DFT results

| Crystal | System | Theory | Remark | Result |
|---|---|---|---|---|
| clean CoSi<sub>2</sub>(111) terminated by a Si-Co-Si trilayer | reaction HfCl4 → HfCl3* + Cl* at a full inhibitor layer of aniline (bound by aniline → C6H6N* + H*; 3.6 per nm²), less one molecule per cell,, A = 1.10 nm² per cell | optB88-vdW//r²SCAN+rVV10 | not checked against measurements | E(adsorbed products) − E(separated reactants) -1.22 eV |
| bare C54 TiSi<sub>2</sub>(001) surface | MoCl5 adsorbed on a full inhibitor layer of 3-hexyne (bound by hexyne → C6H9* + H*; 2.6 per nm²), less one molecule per cell,, A = 1.57 nm² per cell | transition-state theory on optB88-vdW//r²SCAN+rVV10 | not checked against measurements; the slab has a lower form; with estimated vibrations | Arrhenius E<sub>des</sub> for intact molecular desorption at 400 °C 5.73 eV; log10 of the first-order rate constant for molecular desorption in s⁻¹ at 250 °C -35.8; log10 of the first-order rate constant for molecular desorption in s⁻¹ at 400 °C -23.5; log10 of the first-order rate constant for molecular desorption in s⁻¹ at 550 °C -15.7 |
| pristine TiN(100) | reaction MoCl5 → MoCl4* + Cl* at a full inhibitor layer of p-toluidine (bound by toluidine → C7H8N* + ½ H2; 5.6 per nm²), A = 1.78 nm², P = 10 Pa | transition-state theory on r²SCAN+rVV10 | not checked against measurements; from a constrained structure, not a true saddle; the top may be a constrained point on the way into the layer; with estimated vibrations | base-10 logarithm of the reactive sticking coefficient, 400 °C -50.2 |
| W native oxide, modeled as a-WO<sub>3</sub> with 4.1 OH/nm² | reaction Si(nPr)(OMe)3 → Si(nPr)(OMe)2* + OMe* (Si(nPr)(OMe)3 = trimethoxy(propyl)silane), A = 1.46 nm², P = 10 Pa | transition-state theory on rev-vdW-DF2//r²SCAN+rVV10 | this method missed its lab check on sticking probabilities; a higher saddle may lie on the way; an unconfirmed saddle; from a constrained structure, not a true saddle; one patch of a glass that a learned potential made; with estimated vibrations | lg(k/s⁻¹) for the reaction starting from the adsorbed state, 250 °C 1.2 |
| H-terminated 4H-SiC(0001) (one H per surface Si atom) | tetrakis(tert-butoxo)hafnium adsorbed, A = 1.56 nm², P = 10 Pa | transition-state theory on optB88-vdW//r²SCAN+rVV10 | not checked against measurements; on the hexagonally stacked one of this polytype's two terraces | log10 θ<sub>eq</sub> of the intact molecule at 250 °C, neglecting reactions -6.4 |
| aminated m-HfO<sub>2</sub>(001) with 3.8 bridging NH<sub>2</sub>/nm² and 3.8 bridging OH/nm² | reaction O-H* + HfCl4 → O-HfCl3* + HCl, A = 1.06 nm², P = 10 Pa | transition-state theory on rev-vdW-DF2//r²SCAN+rVV10 | not checked against measurements; the slab has a lower form | k<sub>B</sub> T² d ln k<sub>des</sub>/dT for the gaseous product at 250 °C 0.45 eV; common logarithm of k<sub>des</sub> in s⁻¹ for the volatile product at 250 °C 11.3 |
| OH-terminated amorphous SiO<sub>2</sub> (4.1 OH nm⁻²) | reaction [C8H17O3P]H* + HfCl4 → [C8H17O3P]HfCl3* + HCl at a full inhibitor layer of octylphosphonic acid (bound by OctPO3H2 + OH* → PC8H18O3* + H2O; 4.1 per nm²), A = 1.45 nm² per cell | rev-vdW-DF2//r²SCAN+rVV10 | not checked against measurements; a higher saddle may lie on the way; from a constrained structure, not a true saddle; one patch of a glass that a learned potential made; the slab has a lower form; the top may be a constrained point on the way into the layer | transition-state energy relative to the separated reactants 0.21 eV |
| amorphous MoO3 with 4.1 OH per nm² (a model of molybdenum's native oxide), carrying the product of Ru(chd)(CO)3 → Ru(chd)(CO)2* + CO | reaction Ru(chd)(CO)2* + H2 → RuH(chd)(CO)2* + H* (with that H on an atom that held the fragment), A = 1.46 nm², P = 10 Pa | transition-state theory on HSE06-D3(BJ)//r²SCAN+rVV10 | not checked against measurements; a spin crossing wasn't calculated; one patch of a glass that a learned potential made; the precursor's own reaction is doubtful | log10 of the backward rate constant (s⁻¹) at 250 °C 0.7 |
| native cobalt oxide, modelled as wurtzite CoO(0001) with 5.7 bridging OH/nm² | reaction O-H* + Hf(NMe2)4 → O-Hf(NMe2)3* + HNMe2 (Hf(NMe2)4 = tetrakis(dimethylamido)hafnium) at a full inhibitor layer of ethanol (bound by EtOH + OH* → C2H5O* + H2O; 5.7 per nm²), less one molecule per cell,, A = 1.40 nm², P = 10 Pa | transition-state theory on HSE06-D3(BJ)//r²SCAN+rVV10 | not checked against measurements; with estimated vibrations | log10 of the net rate per site in s⁻¹ at 150 °C, ignoring competing reactions -18.2; log10 of the net rate per site in s⁻¹ at 250 °C, ignoring competing reactions -15.7; log10 of the net rate per site in s⁻¹ at 350 °C, ignoring competing reactions -14.1 |
| amorphous Si<sub>3</sub>N<sub>4</sub> with 4.3×10¹⁴ cm⁻² NH<sub>2</sub> and 4.3×10¹⁴ cm⁻² NH | reaction N-H* + Ir(acac)3 → N-Ir(acac)2* + Hacac (Ir(acac)3 = tris(acetylacetonato)iridium), A = 2.33 nm², P = 10 Pa | transition-state theory on optB88-vdW//r²SCAN+rVV10 | r2SCAN+rVV10 missed its lab check on sticking probabilities; its edge-sharing tetrahedra may be unusually reactive; one patch of a glass that a learned potential made; the slab has a lower form | activation energy for reaction out of the adsorbed state from the Arrhenius equation at 250 °C 1.67 eV; lg(k/s⁻¹) for the reaction starting from the adsorbed state, 250 °C -4.0; log10 of the backward rate constant (s⁻¹) at 250 °C 4.8; base-10 logarithm of the reactive sticking coefficient, 250 °C -12.5 |
| pristine W(110) | reaction Hf(NMe2)4 → C8H23HfN4* + H* (by C-H scission; Hf(NMe2)4 = tetrakis(dimethylamido)hafnium) at a full inhibitor layer of pentanenitrile (bound by BuCN → C5H8N* + ½ H2; 2.7 per nm²), less one molecule per cell,, A = 1.48 nm², P = 10 Pa | transition-state theory on optB88-vdW//r²SCAN+rVV10 | not checked against measurements; an unconfirmed saddle; assumes that the H is carried off; its electronic state is in doubt; other bonds change too; with estimated vibrations | log10 of the net rate per site in s⁻¹ at 150 °C, ignoring competing reactions 0.9; log10 of the net rate per site in s⁻¹ at 250 °C, ignoring competing reactions -0.6; log10 of the net rate per site in s⁻¹ at 350 °C, ignoring competing reactions -1.5 |
| pristine Ru(0001) | tricarbonyl(trimethylenemethane)ruthenium adsorbed on a full inhibitor layer of butyltrihydroxysilane (bound by Si(nBu)(OH)3 → SiC4H11O3* + ½ H2; 5.1 per nm²), less one molecule per cell,, A = 1.57 nm² per cell | r²SCAN+rVV10 | the reference layer relaxed to a lower form | shortest oxygen–hydrogen distance, from the molecule to an inhibitor 2.33 Å; vertical distance of the precursor's Ru above the undisturbed layer's highest heavy atom 1.7 Å; net Bader charge on the adsorbed molecule -0.01 e |
| amorphous Al<sub>2</sub>O<sub>3</sub> surface with 7.2 F atoms per nm² | reaction Ru(EtCp)2 → Ru(EtCp)* + EtCp* (Ru(EtCp)2 = bis(ethylcyclopentadienyl)ruthenium), A = 1.11 nm² per cell | r²SCAN+rVV10 | an unconfirmed saddle; crowded by its periodic images; one patch of a glass that a learned potential made; the saddle may be that of another motion; the slab has a lower form | Ru–F separation at the saddle point for the bond that forms 2.70 Å; C–Al separation at the saddle point for the bond that forms 2.03 Å; Ru-C interatomic distance at the TS geometry (min. of 5 bonds broken in the reaction) 3.10 Å; longest of the 5 scissile Ru–C bond lengths in the TS geometry 4.72 Å; lower bound for the imaginary normal-mode frequency of the first-order saddle point 45 cm-1 |
| native-oxide model for ruthenium consisting of a disordered RuO<sub>2</sub> layer on Ru(0001) with 3.8 OH per square nanometre | tricarbonyl(trimethylenemethane)ruthenium adsorbed on a full inhibitor layer of 3-hexyne (bound by hexyne → C6H10*; 0.6 per nm²), A = 1.57 nm² per cell | optB88-vdW//r²SCAN+rVV10 | not checked against measurements; its electronic state is in doubt; one patch of a glass that a learned potential made | ΔE<sub>ads</sub> for the molecularly adsorbed state (negative = stable) -1.07 eV |
| bare Cu(111) versus amorphous HfO2 with 6.7 OH per nm² | initial uptake of (cyclopentadienyl)trimethoxohafnium with no inhibitor, precursor at 10 Pa | transition-state theory on rev-vdW-DF2//r²SCAN+rVV10 (no better than guessing on published processes) | this method missed its lab check on sticking probabilities; first steps on ideal surfaces, not a film's selectivity; one patch of a glass that a learned potential made; this approach missed its lab check on selectivity; uptake on HfO2 may be too high | log10 of the uptake rate ratio of Cu(111) to HfO<sub>2</sub> at 150 °C -7.6; log10 of the uptake rate ratio of Cu(111) to HfO<sub>2</sub> at 250 °C -7.7 |
| Cu2O(100) with 5.6 bridging OH per nm² (a model of copper's native oxide) | MoCl5 adsorbed on a full inhibitor layer of acetylacetone (enol) (bound by Hacac + OH* → C5H7O2* + H2O; 2.8 per nm²), 1.43 nm² cell | r²SCAN+rVV10 | not checked against measurements; the adsorbed precursor is ionized, so this holds only at about one per cell | ΔE<sub>ads</sub> for the molecularly adsorbed state (negative = stable) -1.83 eV |
| bare Cu(110) | HfCl4 adsorbed on a full inhibitor layer of aniline (bound by aniline → C6H6N* + ½ H2; 3.7 per nm²), less one molecule per cell,, 1.08 nm² cell | rev-vdW-DF2//r²SCAN+rVV10 | not checked against measurements | ΔE<sub>ads</sub> for the molecularly adsorbed state (negative = stable) -2.05 eV |
| uncovered cubic TaN(100) in a distorted form | reaction SiMe3(NMe2) → SiMe3* + NMe2* (SiMe3(NMe2) = (dimethylamino)trimethylsilane), A = 1.54 nm² per cell | RPBE//r²SCAN+rVV10 | not checked against measurements; a structure isn't fully relaxed; its electronic state is in doubt; the ideal slab's distortion is peculiar to this cell | E(adsorbed products) − E(separated reactants) 0.70 eV |
| Si(100)-2×1 fully covered by H–Si–Si–NH<sub>2</sub> dimers with the same orientation along the row | reaction [C4H9S]* + Ru(tmm)(CO)3 → [C4H9S]Ru(tmm)(CO)2* + CO (Ru(tmm)(CO)3 = tricarbonyl(trimethylenemethane)ruthenium) at a full inhibitor layer of butanethiol (bound by BuSH + NH2* → C4H9S* + NH3; 3.4 per nm²), less one molecule per cell,, A = 1.18 nm², P = 10 Pa | transition-state theory on HSE06-D3(BJ)//r²SCAN+rVV10 | not checked against measurements; an unconfirmed saddle; the separated products may be too high; with estimated vibrations | log10 of the net rate per site in s⁻¹ at 150 °C, ignoring competing reactions -16.3; log10 of the net rate per site in s⁻¹ at 250 °C, ignoring competing reactions -13.2; log10 of the net rate per site in s⁻¹ at 350 °C, ignoring competing reactions -11.1 |
| pristine Co(0001) | reaction Mo(NtBu)2(NMe2)2 → Mo(NtBu)2(NMe2)* + NMe2* (Mo(NtBu)2(NMe2)2 = bis(tert-butylimido)bis(dimethylamido)molybdenum), A = 1.47 nm² per cell | r²SCAN+rVV10 | this method missed its lab check on barriers; from a constrained structure, not a true saddle | barrier height measured from the adsorbed state 0.22 eV; transition-state energy relative to the separated reactants -2.61 eV |
| clean Ru(0001) relative to clean a-HfO<sub>2</sub> | initial uptake of tricarbonyl(2,3-dimethylbutadiene)ruthenium with no inhibitor, gas-phase precursor at a pressure of 10 Pa | transition-state theory on optB88-vdW//r²SCAN+rVV10 (no better than guessing on published processes) | r2SCAN+rVV10 missed its lab check on sticking probabilities; first steps on ideal surfaces, not a film's selectivity; one patch of a glass that a learned potential made; the limits are for a further step that takes 1 s or no time; this approach missed its lab check on selectivity; uptake on Ru(0001) may be too high | lower limit of the log₁₀ uptake-rate ratio, Ru(0001) to bare HfO<sub>2</sub>, at 150 °C 0.1; lower limit of the log₁₀ uptake-rate ratio, Ru(0001) to bare HfO<sub>2</sub>, at 250 °C 1.0; lower limit of the log₁₀ uptake-rate ratio, Ru(0001) to bare HfO<sub>2</sub>, at 350 °C 1.9; upper bound of lg(r(Ru(0001))/r(bare HfO<sub>2</sub>)) at T = 150 °C 5.5; upper bound of lg(r(Ru(0001))/r(bare HfO<sub>2</sub>)) at T = 250 °C 7.1; upper bound of lg(r(Ru(0001))/r(bare HfO<sub>2</sub>)) at T = 350 °C 7.0 |
| amorphous Ta2O5 with 4.7 OH per nm², carrying the product of O-H* + Ru(EtCp)(dmpd) → O-Ru(EtCp)* + Hdmpd | reaction Ru(EtCp)* + H2 → RuH(EtCp)* + H* (with that H on an atom that held the fragment), 1.27 nm² cell, gas at 10 Pa | transition-state theory on rev-vdW-DF2//r²SCAN+rVV10 | not checked against measurements; one patch of a glass that a learned potential made; the precursor's own reaction is doubtful; the slab has a lower form | log10 of the backward rate constant (s⁻¹) at 250 °C 8.0 |
| pristine Pt(111) | reaction MoO2(acac)2 → MoO2(acac)* + acac* (MoO2(acac)2 = bis(acetylacetonato)dioxomolybdenum), A = 1.67 nm² per cell | r²SCAN+rVV10 | this method missed its lab check on barriers; a lower path may exist; a structure isn't fully relaxed; the saddle covers only part of the step | barrier height measured from the adsorbed state 1.64 eV; transition-state energy relative to the separated reactants -0.99 eV |